Task: estimate the PBE+U result for monoclinic BiCr₇O₁₂ (C2/m).
Answer: cell parameter a 10.48 Å, lattice constant b 7.510 Å, lattice parameter c 7.481 Å and angle between the a and c axes of the conventional cell 133.9 °

Task: estimate the WC result for rock-salt InN (Fm-3m).
Answer: D(E) averaged from about 0.2 eV below to about 0.2 eV above EF 0.027 states/eV per atom

Q: What does r2SCAN give for monoclinic InAl₅As₅Sb (Cm) (-0.8% [010] uniaxial strain)?
A: The ΔE vs. the undeformed cell is 0.526 meV atom⁻¹ and the uniaxial stress σ (positive in tension) is -0.848 GPa.

Task: estimate the PBEsol result for rhombohedral Zn₅Hg₂Se₇ (R3m).
Answer: volume 24 A^3/atom

Q: What does HSE06 give for tetragonal AgCd₂AlSe₄ (I4̄2m)?
A: The volume is 27 A^3/atom.

Q: What does r2SCAN give for tetragonal Ta₈Co₂AlGa (P422) (-2% (001) biaxial strain)?
A: The strain component in the direction normal to (001) is 1.253 %.

Q: What does PET-MAD-S 1.6+D3(BJ) (machine-learned potential) give for Cs4MgCdGe2 (C2/m)?
A: The volume is 41 A^3/atom.

Q: What does PBEsol give for tetragonal Co₉ZnGa₂ (P4/mmm) (-4.5% biaxial strain parallel to (001), zero out-of-plane strain)?
A: The D(E) averaged from about 0.4 eV below to about 0.4 eV above EF is 1.438 states/eV per atom, the spin polarization around the Fermi energy is -57.93 %, the largest local spin magnetic moment μ_spin is 1.424 μB and the mean in-plane stress σ∥ (positive = tensile) is -24.98 GPa.

Q: What does PBEsol give for orthorhombic Be₂Ag₄SiGeTe₈ (Amm2)?
A: The volume is 28 A^3/atom.

Q: What does PBEsol give for rhombohedral PbRhF₆ (R3̄m)?
A: The formation energy is -1.9 eV per atom.

Q: What does PBEsol give for rhombohedral Cu₆Pb (R3̄m)?
A: The formation energy is 0.2 eV per atom.

Q: What does r2SCAN give for hexagonal TiC (P6₃/mmc)?
A: The D(E) averaged from about 0.2 eV below to about 0.2 eV above EF is 0.238 states/eV per atom, the mean magnitude of the group velocity on the Fermi surface is 4.438 10⁵ m/s, the VRH shear modulus G is 148.6 GPa, the E_VRH is 369.5 GPa, the total energy with respect to the NaCl-type structure is 448.9 meV atom⁻¹ and the Poisson's ratio (Voigt–Reuss–Hill average) is 0.243.
When TiC (Fm-3m) is measured, the shear modulus is 186 GPa (single crystal, 298 K), the Young's modulus is 462 GPa (298 K, average value) and the Poisson's ratio is 0.19 (ceramic, 298 K, hot-pressed, pulse echo overlap).

Task: estimate the DD-PBE0 result for orthorhombic perovskite YScO₃ (+1% [100] uniaxial strain).
Answer: theoretical direct band gap 6.585 eV and median of the energy distribution of optical transitions 10.56 eV

Q: What does PBEsol give for cubic CoNi₇ (Fm3̄m)?
A: The net magnetization is 0.7 μ_B/atom.

Q: What does r2SCAN give for cubic V₃Al (Pm3̄n) (+1.5% biaxial strain parallel to (001), zero out-of-plane strain)?
A: The D(E) averaged from about 0.2 eV below to about 0.2 eV above EF is 1.778 states/eV per atom, the ΔE vs. the undeformed cell is 5.855 meV atom⁻¹ and the mean in-plane stress σ∥ (positive = tensile) is 4.501 GPa.

Q: What does optB88-vdW give for orthorhombic LuFeGe₂ (Cmcm) (-4.5% (001) biaxial strain)?
A: The theoretical electronic band gap is 0.0 eV.

Q: What does PBEsol give for monoclinic Ga2S3 (Cc) (+3.6% biaxial strain in the (001) plane, other dimensions held)?
A: The theoretical direct band gap is 1.608 eV.
In experiments on unstrained Ga2S3 (Cc), the band gap is 3.2 eV.

Q: What does SCAN0 give for BaSrLaFeO6 (F-43m) (remark: not the ground state)?
A: The theoretical electronic band gap is 2.9 eV.

Q: What does PET-OMat-S (machine-learned potential) give for tetragonal Nb₂TaVSi₄Sb₄ (I4mm)?
A: The volume is 18 A^3/atom.

Q: What does rVV10 give for triclinic C₆H₄F₄Br₂P₂ (P1̄)?
A: The volume is 15 A^3/atom.

Task: estimate the PBEsol result for tetragonal Mg₄LaIn₃ (P4/mmm).
Answer: volume 26 A^3/atom

Task: estimate the PBE0 result for tetragonal Cs₂Sr₂PAs (P4mm).
Answer: theoretical electronic band gap 2.4 eV

Q: What does v2-sregTM give for a two-dimensional crystal of TiSn₃Se₈?
A: The D(E) averaged from about 0.2 eV below to about 0.2 eV above EF is 0.113 states/eV per atom.

Task: estimate the HSE06 result for tetragonal SrTlAlSe₄ (P4/nbm).
Answer: volume 30 A^3/atom